How well do first-principles methods describe PuSi2 (P6/mmm)?

Density: expt.: 9.18 g/cm³ (β, hexagonal, theoretical density) | calculated: r2SCAN meta-GGA 8.85 g/cm³